| Crystal | Space group | Case | Theory | Remark | Result |
|---|---|---|---|---|---|
| tetragonal Ta₂W₂VC₅ (110) surface | I4/mmm, tetragonal | 8.7 Å thin film | PET-OMAD-S (machine-learned potential) | - | surface energy per unit area 1.29 J m-2 |
| rock-salt YSe | Fm-3m | (001) surface, 8.5 Å film | LDA | doubtful: it includes the strain energy of another functional's geometry | surface energy per unit area 0.70 J m-2 |
| tetragonal RhSn₂ | I4/mcm, tetragonal | - | r²SCAN+SOC | - | density of electronic states g(E) within roughly 0.4 eV on either side of the Fermi level 0.353 states/eV per atom |
| Cs2CaSe2 | Ibam | - | LDA | - | harmonic mean of the directional hole effective masses 1.119 mₑ |
| orthorhombic NaHgPO₄ | Cmcm, orthorhombic | - | r2SCAN | - | a 5.858 Å; lattice constant b 9.396 Å; c lattice constant 6.463 Å |
| monoclinic InSbS₂Se | P2₁/m, monoclinic | - | HSEsol | - | calculated minimum direct energy gap 2.082 eV |
| monoclinic Ga₃Al₅N₄P₄ | Pm, monoclinic | - | r2SCAN | - | a 6.154 Å; lattice constant b 3.484 Å; c lattice constant 11.36 Å |
| tetragonal Ca₂YCu₂ | P4/mbm, tetragonal | - | PBEsol | - | density of electronic states g(E) within roughly 0.4 eV on either side of the Fermi level 0.764 states/eV per atom |
| rhombohedral Zr₃Ru₄Ga | R3̄m, rhombohedral | - | rev-vdW-DF2 | - | density of electronic states g(E) within roughly 0.4 eV on either side of the Fermi level 0.401 states/eV per atom |
| monoclinic Sc₃Hf₂Ti₃N₈ | C2/m, monoclinic | - | SevenNet-0 (machine-learned potential) | - | formation energy per atom -1.87 eV atom⁻¹ |
| tetragonal SrCa₂Au₃ (110) surface | P4/mmm, tetragonal | 7.7 Å thin film | r2SCAN | doubtful | density of electronic states g(E) within roughly 0.2 eV on either side of the Fermi level 0.728 states/eV per atom |
| orthorhombic thallium(III) fluoride (TlF₃) | Pnma, orthorhombic | (010) surface, 3.5 Å thin film | HSE06 | - | electron affinity χ 6.63 eV |
| MgS2 | R-3m | (11-20) surface, 5.9 Å film | r2SCAN | - | surface energy per unit area 0.71 J m-2 |
| monoclinic ordered InP₀.₈Sb₀.₂ | Cm, monoclinic | - | PBEsol | without LO-TO splitting | ω_max(Γ) 325 1/cm |
| orthorhombic PbCd₃Se₂S₂ | Pmm2, orthorhombic | - | WC | - | calculated E_g 0.98 eV |
| triclinic Co₅RhNi₅ | P1, triclinic | - | MACE-MPA-0 (machine-learned potential) | - | K_0 215 GPa |
| ZnPbF6 | R-3 | (10-10) surface, 4.6 Å film | HSE06 | - | electron affinity χ 8.10 eV |
| Sc5Ir4Pd | P4/mmm | (110) surface, 4.5 Å film | HSE06 | - | calculated E_g 0.00 eV |
| LiAuC2 | P-6m2 | - | HSE06 | - | calculated minimum direct energy gap 2.631 eV |
| tetragonal GaBP₂ | P4̄m2, tetragonal | point defect Se_P, 1 in every 16 substituted | SCAN+rVV10 | doubtful: it includes the strain energy of another functional's geometry | substitution energy E_sub 1.30 eV |
| triclinic CsGeTaS₅ | P1̄, triclinic | - | HSE06 | - | mean atomic volume 28.9 A^3/atom |
| CsRbCa2H6 | Fm-3m | - | vdW-DF | - | mean atomic volume 19.9 A^3/atom |
| tetragonal BaCa₃Pd | I4mm, tetragonal | point defect Au_Pd, 1 in every 5 substituted | PET-OMat-S (machine-learned potential) | - | substitution energy E_sub -0.16 eV |
| rhombohedral FrLuS₂ | R3̄m, rhombohedral | - | PET-MAD-S 1.6 (machine-learned potential) | - | formation energy per atom -2.00 eV atom⁻¹ |
| Sb2SeTe2 | C2/m | sheet, 2 layers | HSE06+D3 | - | average nearest-neighbour interatomic distance 2.903 Å; distance between the outermost atomic planes 17.53 Å; average spacing between adjacent layers 10.16 Å |
| delafossite ScCuO₂ | R3̄m | substitutional B impurity at the Cu site, 1 in 13 | HSE06 | doubtful: it includes the strain energy of another functional's geometry | substitution energy E_sub 3.95 eV |
| Fe7Ga3 | C2/m | - | PBEsol | without LO-TO splitting | ω_max(Γ) 295 1/cm |
| L10 NiPt | - | point defect Ga_Pt, 1 in every 16 substituted | r2SCAN | doubtful | substitution energy E_sub -0.87 eV |
| hexagonal Ca₃AgGa₃Sn₂ (101̄0) surface | P6̄2m, hexagonal | 6.3 Å thin film | r2SCAN | doubtful | density of electronic states g(E) within roughly 0.2 eV on either side of the Fermi level 0.682 states/eV per atom |
| monoclinic Rh₄Sn₃As | Pm, monoclinic | point defect Pt_Rh (next to 1 As, 2 Rh and 5 Sn), 1 in every 16 substituted | AM05 | - | density of electronic states g(E) within roughly 0.4 eV on either side of the Fermi level 0.414 states/eV per atom |
| In6P5As | C2 | (100) surface, 18.8 Å film | LDA | - | calculated minimum direct energy gap 0.635 eV |
| rhombohedral AgCu₆ (112̄0) surface | R3̄, rhombohedral | 6.8 Å thin film | r²SCAN+SOC | - | work function Φ 4.38 eV |